First-principles data

| Crystal | System | Theory | Remark | ΔE$_{seg}$ for the most stable segregation site, bulk Rh substitutional reference (negative = attractive) [eV] |
|---|---|---|---|---|
| Pt-doped Rh Σ5 (310)[001] symmetric tilt grain boundary (fcc) | one segregated atom for every 0.91 nm² of boundary | r2SCAN | this method missed its lab check | -0.19 |